{"compound": "Sn substituting for Al at the Σ5 (310)[001] symmetric tilt grain boundary in CsCl-type NiAl", "system": "3.86 solute atoms per nm²", "method": "DFT-r2SCAN", "minimum Sn-Ni internuclear distance [angstrom]": 2.68, "d_min(Sn-Sn) [angstrom]": 2.86, "minimum Sn-Al internuclear distance [angstrom]": 2.99, "grain boundary expansion relative to the clean boundary, measured along the boundary normal [angstrom]": 0.14}
{"compound": "gas-phase reaction Zn(tBu)Cl → ZnHCl + Me2C=CH2", "method": "r2SCAN-D4//PBE0-D3(BJ)", "remark": "not checked against measurements", "ΔH‡ (298 K), one step [kJ mol⁻¹]": 207.2}
{"compound": "the 180° domain wall on (110) in polar orthorhombic (Pca21) HfO2", "system": "a twin that exchanges a and b, by the operation (b,a,-c)", "method": "r2SCAN+rVV10", "remark": "not checked against measurements", "computed band gap (of a single domain, on the supercell's k-mesh) [eV]": 4.99, "computed band gap (with the walls, on the supercell's k-mesh) [eV]": 4.62, "valence band edge relative to the single-domain value [eV]": 0.21, "conduction band edge relative to a single domain's [eV]": -0.17}
{"compound": "In-Ga-Zn oxide (amorphous, 2:3:1 metal atomic ratio)", "system": "O atom (neighbours Ga at 1.85 Å (which has 4 O), Zn at 1.94 Å (4 O), Zn at 2.04 Å (4 O), In at 2.39 Å (4 O); 2.77 Å from the defect) at an O vacancy (charge +1; the missing O was bonded to 2 In, 1 Ga and 1 Zn; nearest metals Zn at 1.6 Å, In at 1.9 Å, In at 2.4 Å, Ga at 2.6 Å and Ga at 3.7 Å)", "method": "DFT-r2SCAN", "remark": "a learned potential made the glass; it may ionize in a larger cell; this form is never the stable one in HSE06", "s-orbital spin population in the atom's PAW sphere [electrons]": 0.011, "p-orbital spin population in the atom's PAW sphere [electrons]": 0.053}
{"compound": "the gas-phase reaction SiPh(NMe2)3 → Si(NMe2)3 + Ph", "method": "PBE0-D3(BJ)", "R(Si-C_LG) in the reactant, LG = leaving group [angstrom]": 1.875, "Wiberg-Mayer bond order to the leaving group (total)": 0.80, "relaxed force constant of the bond that breaks [N/m]": 287, "q_Bader(LG), reactant (LG = leaving group) [e]": -0.73, "vertical electronic dissociation energy (unrelaxed fragments) [kJ mol⁻¹]": 446}
{"compound": "intermediate in the aqueous cleavage of the Si-O bond of Si(OH)-O at a corner of the cage Si4O6, whose other corners bear H (a cluster model of SiO2) by HF", "system": "3 further explicit waters, etchant at 1 mol/L, associative path; at this point: adduct", "method": "ωB97M-V/SMD//B3LYP-D4", "WBI(Si–O_leaving)": 0.65, "IAO atomic charge at the Si centre [e]": 1.90, "IAO charge on the leaving O [e]": -1.01, "Wiberg bond index (WBI) for the new Si-F bond": 0.49}
{"compound": "low-cristobalite SiO2(101) carrying 4.9 Si-H moieties per nm²", "system": "MoCl5 adsorbed, 1.63 nm² supercell", "method": "transition-state theory on optB88-vdW//r2SCAN+rVV10", "remark": "not checked against measurements", "log10 of the molecular desorption rate constant in s⁻¹ at 150 °C": 11.0, "log10 of the molecular desorption rate constant in s⁻¹ at 250 °C": 12.1, "log10 of the molecular desorption rate constant in s⁻¹ at 350 °C": 12.9}
{"compound": "(001)-oriented polar orthorhombic Hf0.5Zr0.5O2 (space group Pca2_1) between short-circuited titanium-terminated TiN(111) electrodes", "system": "8 cation planes thick, ordered alloy, rock-salt TiN strained to fit the film, abrupt single-domain model, polarization counted from cubic fluorite, with 1 O added for each outermost cation at its top interface, polarized away from the top interface", "method": "PBEsol with a finer k-mesh on r2SCAN+rVV10 geometries", "remark": "the same calculation in HSE06 missed its lab check; the film became distorted at an interface", "electron SBH at the interface on the tail side of the polarization vector [eV]": 1.25, "electron Schottky barrier height with polarization pointing toward the interface [eV]": 0.37, "hole Schottky barrier height with polarization pointing away from the interface [eV]": 2.74, "depth of the valence-band maximum below the electrode Fermi level (P toward the interface) [eV]": 3.62}
{"compound": "gas-phase dissociative electron attachment e⁻ + PH2Ph → PH2 + Ph⁻", "method": "ωB97M-V//ωB97X-D3(BJ)", "remark": "not checked against measurements", "thermochemical threshold at 0 K [eV]": 2.42}
{"compound": "V_O with added N near the a-Al2O3/a-InGaZn4O7 interface", "system": "z = 5.2 Å into amorphous Al2O3, with z = 0 at interface 1", "method": "DFT-HSE06", "remark": "one site in one model; a nearby site is lower; a lower state of another sort isn't counted; includes a wider rearrangement of the stack; a lower structure may be missing; not checked against measurements", "binding energy with respect to atomic N (positive = exothermic binding) at EF = EV of amorphous InGaZn4O7 [eV]": 0.71, "energy gain on capture of a free N atom (positive if bound), Fermi level at the centre of the a-InGaZn4O7 gap [eV]": 1.94, "binding energy of N relative to a free N atom (positive if bound), Fermi level at the CBM of amorphous InGaZn4O7 [eV]": 3.97}
{"compound": "a free-standing (100) film of 4 cation layers cut from rock salt (Fm-3m) AlN", "system": "bare", "method": "one-shot HSE06 on r2SCAN+rVV10 orbitals and geometries", "remark": "this method missed its lab check; the k-mesh can miss a band edge", "IP (bulk VBM, average of both sides) [eV]": 5.36}
{"compound": "Zr-substituted wurtzite Zn0.67Mg0.33O (cation-site fraction 2.08%) with compensating cation vacancies (cation-site fraction 2.08%)", "system": "0 GPa, Zn30Mg16ZrO48 quasirandom supercell, single configuration", "method": "r2SCAN+rVV10", "remark": "not checked against measurements", "electromechanical coupling coefficient k_t² [%]": 24.4}